Calculated properties

Formula; Symmetry; Case; Method; Remark; Cell spin magnetic moment [μ_B]
Cu2CoCrO4; C2/m; Cl substituting for O (next to 3 Co and 1 Cu), 1 in 16; DFT-PBEsol; doubtful; 0.984